crystal  space group  case  theory  remark  result  observed
Al2Ga3InN6  No. 8  +1% uniaxial strain along [010]  GGA-PBEsol  -  direction-averaged hole mass m_h (harmonic mean) 0.608 m₀; ΔE vs. the undeformed cell 0.920 meV/atom; uniaxial stress (+ tensile, − compressive) 2.604 GPa  -
ordered TiGe0.5Si1.5  No. 13  +3% biaxial strain in the (001) plane  r²SCAN  -  calculated E_gap 0.0 eV  -
SnCdO2  No. 74  -  r²SCAN  doubtful  direction-averaged hole mass m_h (harmonic mean) 0.440 m₀  -
Cs2PbSe3  C2/m  at 3 GPa  CHGNet 0.3.0 (machine-learned potential)  -  V/N 33 Å^3/atom  -
MoSTe  No. 160  -  HSE06@PBE  -  calculated E_gap 0.7 eV  -
HfMoCN  R3m  on the lattice of TiMoCN  GGA-PBE  -  mean density of states in a window of roughly ±0.2 eV centred on E_F 0.333 states/eV per atom; ⟨v_F⟩ 5.871 10⁵ m/s  -
ordered CdBiS2I0.5Br0.5  No. 8  +3.6% biaxial strain in the (001) plane  r²SCAN  -  lattice constant a 13.73 angstrom; lattice constant b 4.217 angstrom; unit-cell parameter c 9.535 angstrom; ρ_calc 5.893 g/cc; avg. NN distance r_NN 2.646 angstrom; shortest Cd–neighbor distance in the first coordination shell 2.548 angstrom  -
CsCl-type caesium bromide  No. 221  at 6 GPa  r²SCAN  -  lattice constant a 4.021 angstrom; ρ_calc 5.437 g/cc; avg. NN distance r_NN 3.482 angstrom; shortest Br–neighbor distance in the first coordination shell 3.482 angstrom; maximum first-shell bond length around bromine 3.482 angstrom; volume change -19.68 %  CsBr (CsCl type, Pm-3m) at ambient pressure: a = 4.296 Å, density = 4.43 g/cm³
YTlS2  No. 166  on the lattice of TlBiS2  r2SCANh  -  calculated E_gap 2.3 eV  -
Pd2MnSb  No. 225  on the lattice of MnNi2Sb  GGA-PBEsol  -  mean density of states in a window of roughly ±0.2 eV centred on E_F 0.433 states/eV per atom; ⟨v_F⟩ 5.803 10⁵ m/s; spin polarization near the Fermi level -17.67 %; elastic tensor component C11 324.2 GPa; elastic tensor component C12 362.4 GPa; elastic tensor component C44 150.5 GPa  -
Pt3TeSe5  No. 157  +3% uniaxial strain along [11-20]  rev-vdW-DF2  -  V/N 22 Å^3/atom  -
beta-tin(II) selenide  No. 63  +1.6% biaxial strain in the (010) plane  rev-vdW-DF2  doubtful  calculated E_gap 0.6 eV  unstrained SnSe (orthorhombic, Pnma): band gap = 0.9 eV
B1 indium mononitride  -  -  optB88-vdW  -  G_H 95.91 GPa; Hill Young's modulus E_H 238.9 GPa; elastic tensor component C11 254.6 GPa; elastic tensor component C12 107.6 GPa; elastic tensor component C44 114.6 GPa; ν_VRH 0.246  -
In4BP5  No. 8  +1% biaxial strain in the (001) plane  r²SCAN  -  calculated E_gap 0.5 eV  -
Sr2HfTiO6  C2/m  -  GGA-PBE  -  V/N 13 Å^3/atom  -
Zr4SSe7  -  sheet, +3% biaxial strain in its plane  HSE06@PBE  -  VBM depth below vacuum 6.4 eV  -
Co3TaZr2  No. 8  -  PET-OMat-S (machine-learned potential)  -  G_H 28.10 GPa; Hill Young's modulus E_H 79.30 GPa; ν_VRH 0.411; longitudinal sound velocity v_l (polycrystalline) 4.445 km/s; transverse sound velocity v_t of the polycrystalline aggregate 1.727 km/s; elastic-constant Debye temperature T_D 232.0 K  -
InCrO3  Pna21  +2.4% biaxial strain in the (100) plane  HSE03  -  magnetic moment per atom 0.6 μB/atom  -
ordered V2Ga0.5Al0.5B2  No. 65  -  WC  doubtful: it includes the strain energy of another functional's geometry  heat of formation -0.6 eV atom⁻¹  -
LiAlPCl  R3m  -  GGA-PBEsol  -  mean density of states in a window of roughly ±0.2 eV centred on E_F 0.445 states/eV per atom; ⟨v_F⟩ 2.203 10⁵ m/s  -
inverse Heusler CoMn2Sb  -  -  LDA  -  V/N 13 Å^3/atom  -
La2S2Se  No. 164  -  PBE+SOC  -  effective mass of electrons 0.86 m₀  -
Bi3AsSe6  -  sheet, +1.2% uniaxial strain along a shortest lattice vector  GGA-PBE  -  ΔE vs. the undeformed cell 0.715 meV/atom; uniaxial stress (tension positive) 0.737 N/m  -
RhCo  P-3m1  -  GGA-PBE  -  lattice constant a 2.642 angstrom; unit-cell parameter c 12.64 angstrom; ρ_calc 10.55 g/cc; avg. NN distance r_NN 2.546 angstrom; shortest Rh–X distance (X any atom) 2.600 angstrom  -
HfZrO4  Cmmm  -  LDA  doubtful: it includes the strain energy of another functional's geometry  heat of formation -3.9 eV atom⁻¹  -
LuSiGeNbO8  No. 119  -  LDA  -  lowest optical phonon frequency at Γ (imaginary shown as negative) 95.18 cm⁻¹  -
Al3Ag2Ni  No. 123  -1.5% biaxial strain in the (001) plane  revTPSS  -  mean density of states in a window of roughly ±0.2 eV centred on E_F 0.309 states/eV per atom  -
Ti2YCsO6  No. 123  at 10 GPa  MACE-MPA-0 (machine-learned potential)  -  V/N 12 Å^3/atom  -
cesium tetrabromopalladate  No. 123  -  GGA-PBEsol  -  ρ_calc 4.025 g/cc; avg. NN distance r_NN 2.782 angstrom; lattice constant a 7.679 angstrom; unit-cell parameter c 4.840 angstrom; Cs-site bond length averaged over the 8 nearest neighbours 3.648 angstrom  -
Ti2N2O  Cmc21  -1% biaxial strain in the (100) plane  PBE0  -  calculated min. direct gap 4.101 eV  -
Pt3Ti3GeSi2  No. 189  +2% biaxial strain in the (0001) plane  r²SCAN  -  (0001) out-of-plane strain -2.096 %  -
ordered AlP0.25As0.75  No. 6  -  GGA-PBEsol  -  Al-site bond length averaged over the 4 nearest neighbours 2.437 angstrom  -